With r²SCAN+rVV10, we obtain for a C atom (in C9H23Al2O2; bonded to 3 H and C; one of 4 alike) of the adsorbed product of the step O-SiMe3* + [AlMe2(OiPr)]2 → O-Al2Me3(OiPr)2* + SiMe4 (earlier: SiMe3(NMe2) binds at O-H and loses NMe2 as HNMe2) on OH-terminated α-cristobalite SiO2(101) bearing 4.9 single Si–OH groups per square nanometer (coverage 0.61 per nm²) (remark: the product may have lower forms) a bond length C-H of 1.09 Å, a bond length C-C of 1.51 Å and a height above the adsorbate-free surface's top heavy atom of 1.9 Å. Calculations on a C atom (in C11H24N3Zr; bonded to H, 2 C and Zr; one of 5 alike) of reacted ZrCp(NMe2)3 (turned into C11H24N3Zr (with H from the slab, on O)) on Si(100)-(2×1):H,OH with one of each on every dimer and all OH along the same edge of the row (coverage 0.85 per nm²) with r²SCAN+rVV10 (remark: other products may be lower) yield a bond length C-H of 1.08 Å, a bond length C-C of 1.41 Å, a bond length C-Zr of 2.52 Å and a height above the adsorbate-free surface's top heavy atom of 2.8 Å. With r²SCAN+rVV10, we obtain for a C atom (bonded to 3 H and Si; one of 2 alike) of intact adsorbed SiMe2(NMe2)2 on hydroxylated m-HfO2(-111) slab with 2.3 singly coordinated and 2.3 bridge-bonded OH groups per nm² of surface (coverage 0.76 per nm²) a bond length C-H of 1.09 Å, a bond length C-Si of 1.86 Å and a height above the adsorbate-free surface's top heavy atom of 2.4 Å. With r²SCAN+rVV10, we obtain for a C atom (bonded to H, 2 C and Ni; one of 8 alike) of intact adsorbed NiCp2 on NiSi(010) (clean surface, Pnma indexing, b = shortest axis) (coverage 0.89 per nm²) (remark: the thin slab distorts; the surface is metastable, as it has a lower form; partly dissociated, with a bond stretched by over 18%) a bond length C-H of 1.08 Å, a shortest bond length C-C of 1.42 Å, a longest bond length C-C of 1.44 Å, a bond length C-Ni of 2.06 Å and a height above the adsorbate-free surface's top heavy atom of 5.7 Å. With r²SCAN+rVV10, we obtain for a C atom (in CH3In; bonded to 3 H and In) of reacted InMe3 (split into CH3In (on Ru) and 2 × CH3 (on Ru)) on Ru(0001), with a quarter layer of O in hcp hollows (2×2) (coverage 0.99 per nm²) (remark: other products may be lower) a bond length C-H of 1.09 Å, a bond length C-In of 2.13 Å and a height above the adsorbate-free surface's top heavy atom of 3.2 Å. Calculations on a C atom (bonded to 3 H and Si; one of 3 alike) of intact adsorbed SiMe3(NMe2) on CoSi2(111) without adsorbates, its outer trilayer consisting of one Co plane between two Si planes (coverage 0.91 per nm²) with r²SCAN+rVV10 yield a bond length C-H of 1.09 Å, a bond length C-Si of 1.86 Å and a height above the adsorbate-free surface's top heavy atom of 3.3 Å. Calculations on a C atom (in CH3S; bonded to 3 H and S) of reacted MeSH (split into CH3S (on Mo) and H (on Mo)) on bare Mo(110) (coverage 0.89 per nm²) with r²SCAN+rVV10 (remark: other products may be lower) yield a bond length C-H of 1.09 Å, a bond length C-S of 1.83 Å and a height above the adsorbate-free surface's top heavy atom of 3.6 Å. With r²SCAN+rVV10, we obtain for a C atom (in C4H12HfO4; bonded to 3 H and O; C-O 1.39 Å; one of 3 alike) of reacted Hf(OMe)4 (turned into C4H12FHfO4 (with F from the slab, on Si)) on β-Si3N4(0001) with 6.0 F and 6.0 NH per nm² (coverage 0.67 per nm²) (remark: other products may be lower) a bond length C-H of 1.10 Å and a height above the adsorbate-free surface's top heavy atom of 2.9 Å. With r²SCAN+rVV10, we obtain for a C atom (in C3H9Si; bonded to 3 H and Si; one of 3 alike) of the adsorbed product of the step SiMe3(NMe2) → SiMe3* + NMe2* on bare α-Al2O3(0001) (coverage 0.73 per nm²) (remark: the product may have lower forms) a bond length C-H of 1.09 Å, a bond length C-Si of 1.86 Å and a height above the adsorbate-free surface's top heavy atom of 2.5 Å. Calculations on a C atom (in C2H6In; bonded to 3 H and In; one of 2 alike) of the adsorbed product of the step O-H* + InMe3 → O-InMe2* + CH4 on (0001)-oriented wurtzite-phase ZnO, surface-hydroxylated to 5.6 bridging OH groups/nm² (coverage 0.92 per nm²) with r²SCAN+rVV10 (remark: the slab has an unscreened polarization field; the product may have lower forms) yield a bond length C-H of 1.09 Å, a bond length C-In of 2.16 Å and a height above the adsorbate-free surface's top heavy atom of 2.6 Å. Calculations on a C atom (bonded to H and C, and to 2 Rh of the surface; one of 2 alike) of intact adsorbed C2H2 on adsorbate-free Rh (111) facet (coverage 1.01 per nm²) with r²SCAN+rVV10 yield a bond length C-H of 1.09 Å, a bond length C-C of 1.39 Å, a shortest bond length C-Rh (to the surface) of 1.99 Å, a longest bond length C-Rh (to the surface) of 2.14 Å and a height above the adsorbate-free surface's top heavy atom of 1.7 Å. Calculations on a C atom (in C2H6N; bonded to 3 H and N; one of 2 alike) of the adsorbed product of the step SiMe3* → SiMe2* + Me* (earlier: SiMe3(NMe2) dissociates at its bond to NMe2) on adsorbate-free W (110) facet (coverage 0.88 per nm²) with r²SCAN+rVV10 (remark: the product may have lower forms) yield a bond length C-H of 1.10 Å, a bond length C-N of 1.47 Å and a height above the adsorbate-free surface's top heavy atom of 2.7 Å.